Mo(CO)6 on clean TiN(100), associative (non-dissociative) adsorption at 0.86 nm⁻²
functional: RPA@PBEsol//r2SCAN+rVV10
remark: not checked against measurements
adsorption energy (negative if bound): -0.74 eV

TaAs (I41md), free-standing (100) nanofilm (thickness 0.52 nm), thickness of 3 atomic planes
functional: PBEsol + non-self-consistent spin-orbit coupling on rescaled r2SCAN geometries
density of states at the Fermi level: 0.676 states/(eV atom)

amorphous InGaZnO_x (In/Ga/Zn molar ratio 5/1/6), In atom (bonded to 6 O; to 7 O without the defect; 2.90 Å from the defect) at interstitial H (charge +1; as a hydroxyl; nearest metals Zn at 2.2 Å, Zn at 2.3 Å, Zn at 2.4 Å, In at 2.8 Å and In at 2.9 Å)
functional: r2SCAN
remark: not checked against measurements; a learned potential made the glass; without the cell's charged background, about 0.2 eV higher per unit of positive charge; with the core hole its sign may differ
initial-state In 1s binding-energy shift (relative to its element's mean in the defect-free film): 0.47 eV
initial-state In 1s binding-energy shift (relative to the same atom without the defect): 0.46 eV

clean (0001) surface of ruthenium, trichloro(cyclopentadienyl)hafnium adsorbed on a full inhibitor layer of aniline (bound by aniline → C6H6N* + ½ H2; 1.9 per nm²), less one molecule per cell,, 1.57 nm² supercell
functional: r2SCAN+rVV10
remark: not checked against measurements
molecular adsorption energy (negative if bound): -2.68 eV

low-density amorphous InGaZnO4 (5.53 g/cm³), O atom (bonded to 3 Ga; 2.35 Å from the defect) at interstitial H (charge -1; as H on metal; nearest metals Ga at 1.5 Å, Ga at 2.5 Å, Zn at 2.8 Å, Ga at 3.3 Å and Ga at 3.4 Å)
functional: LAK on r2SCAN geometries
remark: such values missed their lab check; a learned potential made the glass; usually not the lowest form at this charge; includes a lasting rearrangement of the glass
quadrupole coupling C_Q of ¹⁷O: 5.97 MHz

Ge3≡Ge• dangling bond near the GeO2/Ge(001) interface, 0.9 Å into the Ge from interface 1, total charge 0, reaction: Ge-H + HF → Ge-F + H2
functional: HISS
remark: one path at one site in one model; may include a change elsewhere in the stack; not checked against measurements
forward barrier: 1.88 eV
reverse barrier: 1.59 eV
reaction energy (final less initial state): 0.29 eV

bare Mo(110), reaction MoCl5 → MoCl4* + Cl* at a full inhibitor layer of acetone (bound by acetone → C3H5O* + ½ H2; 4.6 per nm²), 1.54 nm² cell
functional: r2SCAN+rVV10
remark: not checked against measurements; the inhibitors move aside, over an unknown barrier
reaction energy (from the separated reactants to the adsorbed products): -1.82 eV

beta-Ga2O3 (C2/m), nearest-neighbor H(i)–H(i) pair, lowest-energy structure taken separately for each charge
functional: DD-r2SCAN
remark: not checked against measurements
lowest principal value of the elastic dipole (positive if it expands the crystal) (charge 0): 5.9 eV
middle principal value of the elastic dipole (positive if it expands the crystal) (charge 0): 7.2 eV
highest principal value of the elastic dipole (positive if it expands the crystal) (charge 0): 10.5 eV

the gas-phase protolysis SiHCl3 + HN(CH3)2 → SiCl3N(CH3)2 + H2
functional: r2SCAN-D4//ωB97X-D3(BJ)
remark: the same calculation in ωB97M-V missed its lab check on activation energies
activation enthalpy at 298 K (from separated reactants, singlet path): 105.3 kJ/mol

wurtzite-type GaN containing Zr at 6.25% of cation sites and charge-balancing cation vacancies at 2.08% of cation sites, cell and ions relaxed to zero stress, single Ga44Zr3N48 SQS cell
functional: r2SCAN
remark: not checked against measurements
electromechanical coupling kt²: 2.1 %

a-SiO2 with 4.1 surface OH sites per nm², band of the Hf-N stretch of N bonded to two C and Hf (mixed with the skeletal bend at N bonded to two C and Hf; the lower in wavenumber of 2 such; one mode per cell) at the reacting site before the step O-H* + O-Hf(C5H5)(NMe2)2* → (O)2Hf(C5H5)(NMe2)* + HNMe2 (earlier: HfCp(NMe2)3 binds at O-H and loses NMe2 as HNMe2), cell area 1.5 nm²
functional: rev-vdW-DF2
remark: such values missed their lab check in r2SCAN+rVV10; one small patch, and a learned potential made the glass
harmonic wavenumber: 491 cm-1

surface reaction CCHCHCHCCCH2CO_ads → CH2CCCHCHCHC_ads + CO_ads over Rh(211)
functional: r2SCAN+rVV10//rev-vdW-DF2
remark: not checked against measurements; the slab's lower magnetic state isn't used
reaction energy (each species adsorbed separately): -0.92 eV